First-principles data

PBE0, of the electrons alone, at long wavelengths gives orthorhombic Rb2BaO2 in Pbcn, #60 a refractive index anisotropy (Δn) of 0.079 and a RI of 1.738.